First-principles data

r2SCAN + T-matrix and Boltzmann transport run on 4H-silicon carbide [P6_3mc, No. 186], silicon vacancies, 4H phase, 1×10²⁰ cm⁻³ defects on Si h sites, charge state +2, without free-carrier scattering, orientationally averaged (remark: this method missed its lab check on dopants that give free carriers; the defect's scattering is probably a little low; the change in the bonds probably reaches beyond the atoms calculated; a lower structure may have been missed; this charge state may not be the stable one; sensitive to a small gap between the defect's levels) finished: phonon thermal conductivity k_ph at 300 K for a Casimir length of 20 nm = 21.0 W m-1 K-1, phonon thermal conductivity k_ph at 300 K for a Casimir length of 100 nm = 38.7 W m-1 K-1, phonon thermal conductivity k_ph at 300 K for a Casimir length of 1000 nm = 64.9 W m-1 K-1
PBEsol (partly with r2SCAN force constants) + T-matrix and Boltzmann transport run on alpha-gallium oxide, nitrogen atom occupying an oxygen lattice site, direction-averaged, q = -1, n_def = 1e20 cm⁻³, carrier-phonon scattering not included (remark: the same calculation in r2SCAN missed its lab check on dopants that give free carriers) finished: κ_L (300 K, defect mass perturbation only) = 15.2 W m-1 K-1
PBEsol (partly with r2SCAN force constants) + T-matrix and Boltzmann transport run on corundum (alumina), arsenic atom occupying an aluminum lattice site, q = -2, As relaxed off-site, no electron–phonon scattering, defect density 1e20 cm⁻³, isotropic average (remark: the same calculation in r2SCAN missed its lab check on dopants that give free carriers; the defect's scattering is probably a little low) finished: phonon thermal conductivity at 300 K with defect-induced force-constant changes but no mass difference = 25.6 W m-1 K-1
r2SCAN + T-matrix and Boltzmann transport run on ZnInGaO4 [R3m], La on Zn's site, ordered model, charge +1, no free-carrier scattering, 1e20 defects/cm³, averaged over directions (remark: this method missed its lab check on dopants that give free carriers; the defect's scattering is probably a little low; the real, disordered material conducts heat much less well) finished: phonon thermal conductivity at 300 K with defect-induced force-constant changes but no mass difference = 15.6 W m-1 K-1
PBEsol (partly with r2SCAN force constants) + T-matrix and Boltzmann transport run on wurtzite aluminum nitride, interstitial lithium, direction-averaged, q = +1, n_def = 1e20 cm⁻³, carrier-phonon scattering not included (remark: the same calculation in r2SCAN missed its lab check on dopants that give free carriers; the defect's scattering is probably a little low) finished: phonon thermal conductivity at 300 K including only the defect's force-constant perturbation and not its mass = 227 W m-1 K-1
PBEsol (partly with r2SCAN force constants) + T-matrix and Boltzmann transport run on C [Fd-3m], O on C's site, charge +1, 1 unpaired electron, no free-carrier scattering (remark: the same calculation in r2SCAN missed its lab check on dopants that give free carriers; leaves out scattering by the defect's spin or reorientation; from a small supercell, whose images affect the defect strongly) finished: lattice thermal conductivity κ_L (300 K, 1e17 defects/cm³) = 2300 W m-1 K-1, lattice thermal conductivity at 300 K for a defect concentration of 1 × 10¹⁸ cm⁻³ = 2220 W m-1 K-1, lattice thermal conductivity at 300 K for a defect concentration of 1 × 10¹⁹ cm⁻³ = 1720 W m-1 K-1, κ_latt(300 K) at a defect concentration of 1×10²⁰ cm⁻³ = 855 W m-1 K-1, κ_L at 300 K with 1 × 10²¹ defects/cm³ = 346 W m-1 K-1